Calculated properties

crystal & symmetry & case & theory & remark & result & lab value \\
\hline
Sb$_{2}$SO$_{6}$ & Ccce & lattice fixed to that of Sb$_{2}$SeO$_{6}$ & HSE06 hybrid DFT & - & calculated smallest direct gap 3.142 eV; median energy of the optical transitions 7.368 eV & - \\
ScSb$_{3}$S$_{3}$Te$_{3}$ & Pm & - & GW (G₀W₀@r2SCAN) & - & calculated smallest direct gap 0.973 eV & - \\
AlAgSiTe$_{4}$ & I$\bar{4}$ & ε_[001] = +1.6%, uniaxial & B1WC & - & calculated smallest direct gap 2.470 eV; energy relative to the unstrained cell 0.759 meV/atom; uniaxial stress, positive in tension 0.548 GPa & - \\
ordered In$_{0.75}$Al$_{0.25}$P$_{0.5}$As$_{0.5}$ & Cmm2 & - & HSE06 hybrid DFT & - & calculated smallest direct gap 1.436 eV & - \\
Si & C2/m & - & HSE06 hybrid DFT & - & calculated smallest direct gap 1.259 eV & Si (Fd-3m): smallest direct gap = 3.4 eV (300 K) \\
CsCl-type CaO & - & at p = 2 GPa & rSCAN & - & calculated smallest direct gap 3.651 eV & CaO (NaCl type, Fm-3m) at ambient pressure: smallest direct gap = 6.88 eV (single crystal, 2 K, direct gap at X point) \\
ferroelectric orthorhombic HfO$_{2}$ & - & - & HSE06 hybrid DFT & - & calculated smallest direct gap 6.351 eV; hole mass (harmonic mean over directions) 1.874 m_e & HfO2 (phase not stated): smallest direct gap = 5.9 eV \\
Mo$_{3}$S$_{4}$Se$_{2}$ & Cm & - & HSE06+D3 & - & calculated smallest direct gap 1.913 eV & - \\
ordered In$_{0.3}$Ga$_{0.1}$Al$_{0.6}$As$_{0.6}$Sb$_{0.4}$ & C2 & ε_[100] = -1%, uniaxial & HSE06 hybrid DFT & - & calculated smallest direct gap 1.361 eV; energy relative to the unstrained cell 0.559 meV/atom; uniaxial stress, positive in tension -0.623 GPa & - \\
orpiment (As$_{2}$S$_{3}$) & - & (010) in-plane biaxial strain of -1% & GLLB-SC & - & calculated smallest direct gap 3.249 eV & unstrained As2S3 (phase not stated): smallest direct gap = 2.8 eV (single crystal, absorption) \\
ordered PbS$_{0.4}$Se$_{0.2}$Te$_{0.4}$ & I4mm & at p = 2 GPa & TM & doubtful: the gap is so narrow that the bands may be crossed or inverted & calculated smallest direct gap 0.186 eV & - \\
ordered MgS$_{0.2}$Se$_{0.2}$Te$_{0.6}$ & R3m & - & rMGGAC & - & calculated smallest direct gap 3.009 eV & - \\